Computed values

compound	space group	case	method	remark	result
orthorhombic HfMoSi	Fmmm	-	optB88-vdW	-	density of states within about 0.2 eV of the Fermi level 0.731 states/eV per atom
trigonal C2Sc3	P-3m1	-	HISS	-	density of states within about 0.2 eV of the Fermi level 0.228 states/eV per atom
tetragonal AuBa2FeN	P4/mmm	-	DFT (PBEsol)	-	density of states within about 0.2 eV of the Fermi level 0.760 states/eV per atom; spin polarisation near the Fermi level -37.79 %; shear modulus (Hill average) 31.39 GPa; Young's modulus (Hill average) 81.27 GPa; elastic constant C11 112.7 GPa; elastic constant C12 28.37 GPa
monoclinic AgCl6KSb	C2	-	DFT (PBEsol)	doubtful: the average over energy may be far from the value at the Fermi level itself, and can even change the other way	density of states within about 0.2 eV of the Fermi level 0.641 states/eV per atom
orthorhombic CoRe2Sn3	Cmmm	cell parameters taken from Mn2CoSn3	LDA (VWN)	doubtful: the result may owe much to the strain of another method's geometry	density of states within about 0.2 eV of the Fermi level 1.028 states/eV per atom; spin polarisation near the Fermi level -35.52 %; largest spin moment on one atom 0.699 μB
rhombohedral BiSbZr2	R3m	-2.25% [0001] uniaxial strain	r²SCAN-L	-	density of states within about 0.2 eV of the Fermi level 0.318 states/eV per atom; mean Fermi velocity 2.753 10⁵ m/s
tetragonal In2TaTi3	P4/mmm	under 7.5 GPa pressure	LAK	-	density of states within about 0.2 eV of the Fermi level 0.560 states/eV per atom
TiZr	Pmma	-	MS1	-	density of states within about 0.2 eV of the Fermi level 1.025 states/eV per atom
tetragonal Al2BaPtZn	I4mm	-	r²SCAN+D3(BJ)-ATM	-	density of states within about 0.2 eV of the Fermi level 0.620 states/eV per atom
orthorhombic molybdenum disilicide	Cmcm	-	HSE06 hybrid DFT	-	density of states within about 0.2 eV of the Fermi level 0.276 states/eV per atom
tetragonal Au5In	P4/mmm	-	DFT (PBEsol)	-	density of states within about 0.2 eV of the Fermi level 0.340 states/eV per atom; Drude plasma energy (mean over directions) 7.447 eV; Drude plasma energy (in the basal plane) 7.733 eV; Drude plasma energy (along c) 6.841 eV; resistivity times mean free path, ρλ (mean over directions) 9.875 10⁻¹⁶ Ω m²; resistivity times mean free path, ρλ (in the basal plane) 9.339 10⁻¹⁶ Ω m²
hexagonal Sc2Si	P6_3/mmc	-	DFT (PBEsol)	-	density of states within about 0.2 eV of the Fermi level 1.334 states/eV per atom
Hf2InC	R3m	-	r2SCAN meta-GGA	-	density of states within about 0.2 eV of the Fermi level 0.219 states/eV per atom; mean Fermi velocity 6.713 10⁵ m/s
SrAg5	F-43m	at 0.5 GPa	WC	doubtful	density of states within about 0.2 eV of the Fermi level 0.480 states/eV per atom
tetragonal AgAl5Ni4	P4/mmm	-	OFR2	-	density of states within about 0.2 eV of the Fermi level 0.365 states/eV per atom
tetragonal AlMnSn	P4_2/mmc	cell parameters taken from MnGaAl	PBEsol+SOC	-	density of states within about 0.2 eV of the Fermi level 0.603 states/eV per atom; largest spin moment on one atom 1.282 μB; largest orbital moment on one atom, in size 0.015 μB
tetragonal CTi4	I4_1/amd	-	HSE06 hybrid DFT	-	density of states within about 0.2 eV of the Fermi level 0.628 states/eV per atom
tetragonal AuNi2Si	P4/mmm	cell parameters taken from Ni2AuGa	SCAN	doubtful	density of states within about 0.2 eV of the Fermi level 0.717 states/eV per atom; largest spin moment on one atom 0.000 μB
NbCuAl	P63/mmc	-	TPSS	-	density of states within about 0.2 eV of the Fermi level 0.402 states/eV per atom
trigonal barium disilicide	P-3m1	under 0.5 GPa pressure	r²SCAN+D3(BJ)	-	density of states within about 0.2 eV of the Fermi level 0.306 states/eV per atom; mean Fermi velocity 5.817 10⁵ m/s
orthorhombic AuInNi	Imma	-	r²SCAN+rVV10	-	density of states within about 0.2 eV of the Fermi level 0.453 states/eV per atom
tetragonal La2PtSe	P4/mmm	-	r2SCAN meta-GGA	-	density of states within about 0.2 eV of the Fermi level 0.983 states/eV per atom; mean Fermi velocity 4.065 10⁵ m/s
orthorhombic CSi4Sn	Imm2	-	OFR2	-	density of states within about 0.2 eV of the Fermi level 0.148 states/eV per atom
monoclinic N3Nb2Ti2	C2/m	-	WC	-	density of states within about 0.2 eV of the Fermi level 0.482 states/eV per atom
tetragonal GaZr	P4/mmm	cell parameters taken from ZrAl	DFT (PBEsol)	-	density of states within about 0.2 eV of the Fermi level 0.662 states/eV per atom; mean Fermi velocity 5.494 10⁵ m/s; Drude plasma energy (mean over directions) 5.799 eV; Drude plasma energy (in the basal plane) 6.241 eV; Drude plasma energy (along c) 4.794 eV; resistivity times mean free path, ρλ (mean over directions) 9.494 10⁻¹⁶ Ω m²
rhombohedral ordered In0.5Al0.5Y2Zn	R-3m	-	DFT-LDA	-	density of states within about 0.2 eV of the Fermi level 0.677 states/eV per atom
Sn9Si	R3m	+3% biaxial strain in the (0001) plane	r2SCAN meta-GGA	-	density of states within about 0.2 eV of the Fermi level 0.064 states/eV per atom; energy relative to the unstrained cell 18.10 meV/atom; mean in-plane stress, positive in tension 2.703 GPa
rutile-type tantalum dioxide	-	-	DFT (PBEsol)	-	density of states within about 0.2 eV of the Fermi level 0.406 states/eV per atom
orthorhombic ordered W0.75Mo0.25	Cmcm	-	vdW-DF-cx	-	density of states within about 0.2 eV of the Fermi level 0.469 states/eV per atom
tetragonal PdRhTi4	P4/mmm	biaxially strained by -1% in the (001) plane	HSE06 hybrid DFT	-	density of states within about 0.2 eV of the Fermi level 0.421 states/eV per atom; energy relative to the unstrained cell 1.458 meV/atom; mean in-plane stress, positive in tension -1.643 GPa
CaAuHg3	I4mm	-	r2SCAN meta-GGA	-	density of states within about 0.2 eV of the Fermi level 0.427 states/eV per atom
Ge4Si3C	P3m1	-	OFR2	-	density of states within about 0.2 eV of the Fermi level 0.066 states/eV per atom